Simulation summary

r2SCAN+rVV10 run on Ag3Br4Na (I-42m, no. 121) finished: energy above hull = 94 meV/atom, cohesive energy = 2.75 eV/atom, density = 4.51 g/cm³
HSE06 run on π-BErO3 (remark: 4f levels left out) finished: calculated band gap = 7.4 eV